Relaxed structures from a DFT study of Cu on Ga's site at the Ga core of the 30° Shockley partial in GaSb (F-43m)

They can include metastable forms and reference structures, such as a clean host or a free molecule. Learned potentials proposed many of the starting structures, and made any amorphous part.

The defect in the dipole's cell (CuGa287Sb288), relaxed in r2SCAN:
576
Lattice="23.1983 -21.2788 1.0439 21.9976 21.2788 -0.9209 0 0 17.3492" pbc="T T T"
Sb 13.518 10.18 -0.388
Ga 16.05 11.046 -0.25
Ga 31.075 11.062 -0.318
Sb 18.607 6.644 -0.2
Sb 26.129 6.625 -0.172
Ga 21.122 7.516 -0.168
Ga 28.624 7.504 -0.227
Sb 21.088 10.172 -0.181
Sb 28.593 10.156 -0.235
Ga 23.601 11.038 -0.181
Sb 16.076 13.713 -0.219
Ga 26.092 14.576 -0.171
Sb 23.707 3.093 -0.079
Ga 18.674 3.991 -0.127
Ga 26.204 3.975 -0.109
Sb 23.591 13.698 -0.138
Ga 18.603 14.582 -0.149
Sb 18.665 17.245 -0.054
Sb 26.118 17.237 -0.089
Ga 21.187 18.142 -0.03
Sb 14.017 -0.48 0.15
Ga 23.829 0.441 0.052
Ga 16.46 0.454 0.059
Ga 14.033 -3.144 0.305
Ga 29.069 -3.095 0.266
Sb 31.694 -7.502 0.436
Sb 34.231 -3.88 0.436
Ga 11.605 -6.83 0.5
Ga 34.216 -6.567 0.537
Sb 11.625 -4.215 0.508
Sb 9.074 -7.584 0.637
Ga 6.605 -3.137 0.769
Ga 36.779 -3.044 0.931
Sb 6.651 -0.456 0.933
Ga 4.215 0.478 1.047
Sb 44.602 -0.466 1.185
Ga 42.125 0.438 1.253
Sb 4.567 3.121 1.306
Sb 36.94 -0.399 1.415
Ga 7.121 3.99 1.373
Sb 7.178 6.652 1.479
Ga 37.319 4.052 1.624
Sb 37.357 6.691 1.662
Ga 9.716 7.501 1.692
Sb 12.359 3.046 1.831
Sb 34.835 3.215 1.829
Ga 32.362 7.563 1.796
Sb 32.347 10.202 1.821
Ga 12.256 11.094 1.753
Ga 14.866 3.979 1.949
Sb 14.812 6.638 1.862
Sb 29.889 6.634 1.932
Sb 17.316 10.178 1.935
Ga 27.341 11.027 1.944
Sb 10.365 -0.676 2.005
Ga 29.95 3.98 2.003
Sb 22.374 6.637 2.017
Ga 17.333 7.518 1.957
Ga 24.881 7.51 1.999
Sb 24.84 10.161 1.988
Ga 19.84 11.041 1.999
Sb 19.846 13.704 2.03
Sb 27.326 13.682 1.984
Sb 32.523 -0.438 2.133
Sb 19.943 3.1 2.067
Sb 27.465 3.09 2.064
Ga 22.446 3.985 2.078
Ga 22.362 14.577 2.054
Sb 22.406 17.242 2.137
Ga 24.91 18.142 2.111
Sb 25.131 -0.446 2.213
Ga 27.626 0.438 2.168
Ga 20.096 0.452 2.242
Sb 17.61 -0.445 2.289
Ga 12.733 0.439 2.263
Sb 20.265 -18.172 2.386
Ga 22.766 -17.269 2.35
Sb 22.835 -14.612 2.436
Ga 25.345 -13.724 2.444
Ga 22.831 -6.637 2.442
Sb 22.771 -3.981 2.371
Ga 17.753 -3.099 2.396
Ga 25.274 -3.099 2.376
Ga 17.85 -13.711 2.499
Sb 17.856 -11.06 2.525
Sb 25.369 -11.064 2.477
Ga 20.353 -10.176 2.477
Ga 27.884 -10.184 2.522
Sb 20.33 -7.521 2.458
Sb 27.879 -7.523 2.495
Ga 15.311 -6.661 2.537
Sb 15.272 -4.006 2.482
Sb 30.355 -3.978 2.479
Ga 32.867 -3.054 2.533
Ga 30.396 -6.638 2.578
Ga 10.332 -3.266 2.615
Sb 32.939 -11.097 2.685
Ga 12.852 -10.223 2.659
Sb 12.833 -7.58 2.693
Sb 35.481 -7.504 2.741
Ga 34.814 0.703 2.667
Ga 7.819 -6.722 2.825
Sb 7.838 -4.076 2.885
Ga 38.018 -6.664 2.984
Ga 8.108 0.452 2.993
Sb 38.07 -4 3.075
Ga 40.62 -3.14 3.167
Sb 3.053 -0.464 3.22
Ga 0.58 0.448 3.291
Sb 40.893 -0.482 3.407
Ga 38.425 0.387 3.514
Sb 8.43 3.068 3.528
Sb 38.542 3.08 3.738
Ga 36.111 7.558 3.849
Ga 10.996 3.885 3.923
Sb 10.992 6.575 3.893
Sb 13.513 10.178 3.948
Ga 33.628 4.17 3.988
Sb 33.589 6.777 3.981
Ga 13.513 7.5 4.004
Ga 31.091 11.049 4.012
Sb 18.602 6.64 4.143
Ga 28.631 7.52 4.102
Sb 28.601 10.17 4.104
Ga 16.038 11.051 4.092
Sb 16.067 13.72 4.125
Sb 16.151 3.095 4.161
Sb 31.209 3.093 4.159
Ga 18.666 3.985 4.216
Ga 26.206 3.982 4.226
Sb 26.137 6.633 4.169
Ga 21.117 7.525 4.184
Sb 21.099 10.181 4.177
Ga 23.637 11.009 4.2
Sb 23.599 13.684 4.214
Ga 18.598 14.576 4.211
Ga 26.099 14.574 4.18
Sb 26.156 17.242 4.249
Ga 31.28 0.412 4.311
Sb 23.712 3.102 4.259
Sb 18.646 17.241 4.301
Ga 21.165 18.135 4.319
Sb 28.808 -0.451 4.394
Sb 21.394 -0.441 4.397
Ga 23.88 0.45 4.374
Ga 16.292 0.45 4.427
Sb 24 -18.165 4.515
Ga 26.521 -17.262 4.526
Ga 21.51 -3.095 4.53
Sb 13.791 -0.475 4.545
Ga 19.023 -17.277 4.572
Sb 26.596 -14.603 4.617
Ga 21.585 -13.725 4.612
Sb 21.601 -11.065 4.644
Ga 24.107 -10.18 4.641
Sb 24.09 -7.522 4.621
Ga 19.076 -6.642 4.628
Ga 26.601 -6.646 4.649
Sb 19.019 -3.987 4.562
Sb 26.545 -3.989 4.569
Ga 14.007 -3.125 4.645
Ga 29.054 -3.096 4.611
Sb 19.087 -14.617 4.65
Ga 29.12 -13.723 4.682
Sb 29.157 -11.057 4.704
Ga 16.604 -10.182 4.703
Sb 16.583 -7.532 4.691
Sb 14.119 -11.087 4.797
Ga 31.684 -10.178 4.828
Sb 31.701 -7.501 4.771
Ga 11.54 -6.655 4.847
Sb 34.251 -3.883 4.77
Ga 34.224 -6.569 4.871
Sb 11.521 -3.983 4.861
Sb 9.067 -7.579 4.978
Ga 6.663 -3.15 5.103
Ga 36.822 -3.088 5.249
Sb 6.916 -0.481 5.211
Ga 34.901 0.697 5.18
Ga 4.418 0.451 5.338
Sb 44.514 -0.469 5.559
Ga 42.035 0.439 5.642
Sb 4.595 3.11 5.633
Sb 37.184 -0.469 5.698
Ga 7.137 3.982 5.692
Sb 7.191 6.647 5.804
Ga 37.345 4.057 5.92
Sb 37.365 6.695 5.996
Ga 9.723 7.5 6.023
Sb 34.875 3.196 6.078
Ga 12.256 11.095 6.091
Sb 12.318 3.025 6.187
Sb 14.794 6.619 6.203
Ga 32.347 7.576 6.182
Sb 32.333 10.212 6.185
Ga 14.843 3.954 6.293
Ga 29.937 3.994 6.304
Sb 29.872 6.647 6.275
Ga 17.314 7.509 6.295
Ga 24.881 7.579 6.317
Sb 17.307 10.168 6.264
Ga 27.279 10.998 6.263
Sb 27.313 13.663 6.339
Sb 32.748 -0.38 6.414
Sb 19.95 3.106 6.403
Sb 27.453 3.1 6.407
Ga 22.449 4.004 6.415
Sb 22.383 6.658 6.361
Sb 24.78 10.215 6.432
Ga 19.84 11.005 6.378
Sb 19.864 13.68 6.364
Ga 22.386 14.559 6.424
Ga 24.916 18.148 6.434
Ga 20.125 0.456 6.538
Sb 22.417 17.232 6.464
Sb 17.645 -0.448 6.559
Sb 25.096 -0.447 6.578
Ga 27.576 0.445 6.552
Sb 20.251 -18.172 6.73
Ga 22.757 -17.267 6.693
Sb 22.767 -3.981 6.714
Ga 17.756 -3.102 6.72
Ga 25.27 -3.1 6.717
Sb 22.83 -14.609 6.776
Ga 17.856 -13.707 6.831
Ga 25.34 -13.716 6.784
Sb 25.371 -11.056 6.814
Ga 20.353 -10.174 6.817
Sb 20.328 -7.519 6.802
Sb 27.889 -7.513 6.831
Ga 22.829 -6.637 6.784
Sb 15.275 -4.01 6.802
Sb 30.379 -3.955 6.81
Ga 12.564 0.421 6.763
Sb 17.857 -11.056 6.865
Ga 27.889 -10.175 6.862
Ga 15.317 -6.665 6.862
Ga 30.41 -6.622 6.911
Ga 32.897 -3.016 6.854
Sb 32.942 -11.098 7.022
Ga 12.843 -10.226 6.963
Sb 12.835 -7.584 6.958
Sb 35.476 -7.503 7.083
Ga 10.3 -3.262 7.139
Ga 7.797 -6.736 7.168
Ga 38.01 -6.661 7.336
Sb 7.813 -4.092 7.26
Sb 38.051 -3.995 7.442
Ga 40.595 -3.128 7.52
Sb 3.109 -0.456 7.481
Ga 7.937 0.481 7.498
Ga 0.633 0.452 7.567
Sb 10.287 -0.669 7.752
Sb 40.769 -0.46 7.804
Sb 8.392 3.092 7.885
Ga 38.282 0.477 7.951
Sb 38.513 3.138 8.089
Sb 10.982 6.582 8.236
Ga 36.107 7.564 8.183
Ga 10.975 3.897 8.273
Ga 33.642 4.01 8.299
Sb 33.622 6.666 8.305
Ga 13.507 7.501 8.343
Sb 13.514 10.179 8.287
Ga 28.603 7.52 8.448
Sb 28.563 10.171 8.439
Ga 16.044 11.041 8.425
Ga 31.049 11.059 8.358
Sb 16.166 3.089 8.496
Sb 31.174 3.123 8.483
Ga 18.668 3.994 8.548
Sb 18.604 6.643 8.473
Sb 26.105 6.653 8.501
Ga 21.095 7.583 8.504
Sb 21.208 10.222 8.495
Cu 23.586 11.043 8.487
Sb 23.601 13.568 8.545
Sb 16.08 13.709 8.455
Ga 18.613 14.572 8.528
Ga 26.03 14.574 8.503
Ga 31.407 0.481 8.555
Sb 23.706 3.102 8.595
Ga 26.198 4.001 8.567
Sb 18.667 17.239 8.621
Sb 26.122 17.238 8.587
Ga 21.188 18.14 8.643
Sb 21.34 -0.44 8.747
Sb 28.913 -0.442 8.689
Ga 23.83 0.448 8.727
Ga 16.458 0.453 8.733
Sb 24.013 -18.163 8.843
Sb 14.015 -0.482 8.825
Ga 19.019 -17.273 8.917
Ga 26.532 -17.263 8.851
Sb 26.602 -14.605 8.945
Sb 19.003 -3.982 8.902
Sb 26.556 -3.98 8.903
Ga 21.498 -3.094 8.869
Ga 29.069 -3.092 8.941
Sb 19.082 -14.613 8.99
Ga 21.582 -13.724 8.952
Ga 29.128 -13.733 9.012
Sb 21.605 -11.064 8.981
Sb 29.158 -11.065 9.04
Ga 16.592 -10.186 9.041
Ga 24.111 -10.178 8.98
Sb 16.566 -7.532 9.032
Sb 24.098 -7.519 8.957
Ga 19.061 -6.639 8.968
Ga 26.61 -6.639 8.984
Ga 14.031 -3.145 8.979
Sb 14.095 -11.065 9.133
Sb 31.695 -7.503 9.11
Sb 34.231 -3.881 9.11
Ga 31.683 -10.181 9.163
Ga 11.599 -6.832 9.174
Ga 34.216 -6.568 9.211
Sb 11.623 -4.217 9.183
Sb 9.069 -7.585 9.311
Ga 6.602 -3.131 9.444
Ga 36.779 -3.045 9.605
Sb 6.651 -0.45 9.609
Ga 4.214 0.48 9.721
Sb 44.601 -0.466 9.86
Ga 42.124 0.439 9.928
Sb 4.567 3.122 9.981
Ga 7.122 3.991 10.049
Sb 36.939 -0.399 10.089
Sb 7.179 6.653 10.155
Ga 37.318 4.052 10.298
Sb 37.355 6.691 10.335
Ga 9.716 7.501 10.368
Ga 12.256 11.093 10.429
Sb 12.357 3.045 10.506
Sb 34.833 3.215 10.502
Sb 14.807 6.636 10.537
Ga 32.353 7.565 10.472
Sb 32.334 10.204 10.495
Ga 14.863 3.978 10.622
Sb 29.877 6.641 10.604
Ga 17.325 7.52 10.623
Sb 17.31 10.178 10.609
Sb 24.772 10.219 10.552
Ga 19.841 11.016 10.6
Ga 27.278 11.009 10.628
Sb 27.318 13.674 10.638
Sb 10.363 -0.677 10.681
Sb 19.944 3.104 10.739
Sb 27.459 3.098 10.735
Ga 22.444 4.001 10.749
Ga 29.946 3.988 10.679
Sb 22.377 6.655 10.666
Ga 24.873 7.58 10.676
Sb 19.863 13.69 10.696
Ga 22.384 14.576 10.658
Sb 32.522 -0.438 10.806
Ga 27.624 0.444 10.842
Sb 22.405 17.244 10.809
Ga 24.906 18.148 10.776
Sb 25.131 -0.445 10.885
Ga 12.73 0.437 10.937
Ga 20.097 0.455 10.917
Ga 22.767 -17.268 11.024
Sb 22.771 -3.98 11.046
Sb 17.609 -0.444 10.963
Sb 20.266 -18.172 11.061
Sb 22.836 -14.611 11.11
Ga 25.346 -13.723 11.118
Sb 20.33 -7.52 11.132
Ga 22.832 -6.636 11.116
Ga 17.753 -3.098 11.071
Ga 25.275 -3.099 11.05
Ga 17.849 -13.711 11.172
Sb 17.855 -11.059 11.198
Sb 25.37 -11.063 11.151
Ga 20.352 -10.175 11.151
Ga 27.886 -10.184 11.196
Sb 27.879 -7.524 11.17
Ga 15.31 -6.662 11.211
Sb 15.271 -4.006 11.157
Sb 30.355 -3.978 11.153
Ga 32.867 -3.055 11.206
Ga 12.842 -10.224 11.335
Ga 30.397 -6.639 11.252
Ga 10.331 -3.267 11.289
Ga 34.813 0.703 11.339
Sb 32.94 -11.097 11.362
Sb 12.831 -7.58 11.366
Sb 35.481 -7.505 11.415
Ga 7.805 -6.723 11.496
Sb 7.837 -4.076 11.557
Ga 38.018 -6.665 11.654
Sb 38.071 -4.001 11.748
Ga 8.109 0.455 11.668
Ga 40.622 -3.139 11.838
Sb 3.053 -0.46 11.896
Ga 0.579 0.452 11.963
Sb 40.892 -0.481 12.08
Ga 38.424 0.388 12.188
Sb 8.43 3.071 12.204
Sb 38.541 3.081 12.411
Ga 36.11 7.557 12.523
Ga 10.997 3.886 12.598
Sb 10.992 6.576 12.57
Sb 13.512 10.179 12.628
Ga 33.627 4.169 12.662
Sb 33.588 6.776 12.652
Ga 13.513 7.5 12.679
Ga 31.087 11.05 12.693
Sb 16.151 3.095 12.835
Sb 31.208 3.092 12.83
Sb 18.602 6.64 12.809
Sb 26.132 6.635 12.828
Ga 21.117 7.526 12.831
Ga 28.627 7.522 12.783
Sb 21.097 10.182 12.809
Sb 28.594 10.172 12.77
Ga 23.633 11.018 12.788
Ga 16.038 11.053 12.76
Sb 16.067 13.721 12.796
Ga 26.096 14.577 12.824
Sb 23.711 3.1 12.926
Ga 18.666 3.985 12.887
Ga 26.204 3.982 12.902
Sb 23.594 13.692 12.855
Ga 18.599 14.579 12.854
Sb 26.154 17.245 12.915
Ga 23.88 0.448 13.047
Ga 31.28 0.411 12.984
Sb 18.646 17.244 12.971
Ga 21.164 18.145 12.984
Sb 28.808 -0.452 13.065
Sb 21.393 -0.442 13.07
Ga 16.291 0.45 13.102
Sb 24 -18.162 13.189
Ga 19.023 -17.276 13.246
Ga 26.521 -17.26 13.201
Sb 19.018 -3.988 13.237
Sb 26.545 -3.989 13.243
Ga 21.51 -3.096 13.205
Sb 13.79 -0.475 13.219
Sb 19.087 -14.616 13.323
Sb 26.596 -14.602 13.292
Ga 21.585 -13.724 13.285
Sb 21.602 -11.065 13.317
Ga 24.107 -10.18 13.315
Sb 24.09 -7.523 13.295
Ga 19.075 -6.642 13.303
Ga 26.602 -6.646 13.323
Ga 14.006 -3.126 13.32
Ga 29.054 -3.097 13.284
Ga 29.12 -13.722 13.357
Sb 29.156 -11.057 13.38
Ga 16.604 -10.183 13.377
Sb 16.582 -7.532 13.365
Sb 31.7 -7.501 13.446
Sb 34.251 -3.883 13.444
Sb 14.119 -11.088 13.469
Ga 31.683 -10.178 13.503
Ga 11.54 -6.655 13.521
Ga 34.224 -6.57 13.545
Sb 11.52 -3.984 13.535
Sb 9.066 -7.578 13.645
Ga 6.662 -3.149 13.772
Ga 36.823 -3.088 13.921
Sb 6.916 -0.48 13.885
Ga 34.901 0.696 13.854
Ga 4.418 0.453 14.012
Sb 44.513 -0.462 14.232
Ga 42.034 0.442 14.315
Sb 4.595 3.112 14.308
Sb 37.184 -0.469 14.372
Ga 7.136 3.983 14.368
Sb 7.19 6.648 14.48
Ga 37.346 4.057 14.593
Sb 37.366 6.694 14.669
Ga 9.722 7.501 14.699
Sb 34.876 3.195 14.751
Ga 12.255 11.096 14.767
Sb 12.32 3.028 14.863
Sb 14.799 6.622 14.879
Sb 29.88 6.64 14.945
Ga 32.353 7.573 14.857
Sb 17.312 10.17 14.938
Sb 32.342 10.21 14.856
Ga 14.847 3.956 14.967
Ga 29.94 3.986 14.979
Sb 22.376 6.637 15.013
Ga 17.324 7.509 14.962
Ga 24.883 7.509 15.002
Sb 24.837 10.161 14.993
Ga 19.839 11.035 14.98
Ga 27.338 11.024 14.954
Sb 19.85 13.699 15.029
Sb 27.319 13.679 14.991
Ga 22.365 14.58 15.034
Sb 32.747 -0.382 15.087
Sb 19.949 3.1 15.075
Sb 27.456 3.09 15.077
Ga 22.45 3.985 15.086
Sb 22.414 17.244 15.132
Ga 24.919 18.149 15.101
Sb 17.643 -0.45 15.234
Ga 27.577 0.438 15.225
Ga 20.123 0.451 15.213
Sb 25.096 -0.45 15.252
Sb 20.249 -18.169 15.404
Ga 22.756 -17.266 15.367
Sb 22.829 -14.608 15.45
Sb 22.767 -3.983 15.389
Ga 17.755 -3.103 15.395
Ga 25.269 -3.102 15.391
Ga 12.566 0.423 15.438
Ga 17.857 -13.707 15.504
Ga 25.339 -13.715 15.458
Sb 17.858 -11.057 15.537
Sb 25.37 -11.056 15.488
Ga 20.354 -10.175 15.491
Ga 27.888 -10.175 15.536
Sb 20.327 -7.52 15.477
Sb 27.889 -7.513 15.506
Ga 15.317 -6.666 15.536
Ga 22.829 -6.638 15.458
Sb 15.275 -4.011 15.477
Sb 30.379 -3.957 15.484
Ga 32.896 -3.018 15.528
Ga 12.85 -10.226 15.637
Sb 12.836 -7.585 15.632
Ga 30.41 -6.622 15.585
Sb 32.941 -11.098 15.699
Sb 35.476 -7.503 15.757
Ga 7.812 -6.732 15.84
Ga 10.302 -3.261 15.813
Sb 7.814 -4.089 15.931
Ga 38.01 -6.659 16.005
Sb 38.05 -3.993 16.117
Ga 40.595 -3.126 16.189
Sb 3.11 -0.456 16.155
Ga 0.634 0.454 16.241
Ga 7.937 0.479 16.173
Sb 10.289 -0.668 16.426
Sb 40.77 -0.46 16.477
Ga 38.282 0.476 16.625
Sb 8.392 3.091 16.56
Sb 38.512 3.137 16.763
Ga 10.976 3.898 16.947
Sb 10.984 6.583 16.91
Ga 36.111 7.562 16.858
Ga 33.645 4.006 16.974
Sb 33.628 6.663 16.978
Ga 13.51 7.503 17.017
Ga 31.408 0.476 17.23
Sb 16.17 3.092 17.171
Sb 31.179 3.118 17.157
Sb 21.339 -0.444 17.422
Sb 28.914 -0.446 17.364
Sb 24.012 -18.162 17.517
Ga 26.531 -17.263 17.526
Ga 21.497 -3.096 17.544
Ga 19.018 -17.272 17.592
Sb 26.601 -14.605 17.62
Ga 21.582 -13.724 17.627
Sb 24.098 -7.52 17.632
Ga 19.061 -6.64 17.642
Sb 19.003 -3.985 17.577
Sb 26.556 -3.98 17.578
Sb 19.081 -14.613 17.665
Ga 29.126 -13.732 17.687
Sb 21.605 -11.065 17.656
Sb 29.156 -11.065 17.715
Ga 16.596 -10.187 17.715
Ga 24.11 -10.178 17.654
Sb 16.567 -7.533 17.707
Ga 26.609 -6.639 17.659
Sb 14.101 -11.067 17.807
Ga 31.68 -10.18 17.839
